PBEsol predicts that Hg₆Se₂Te₃S (C2, No. 5) has a lowest optical phonon at the zone centre (negative if imaginary) of -50.05 cm⁻¹.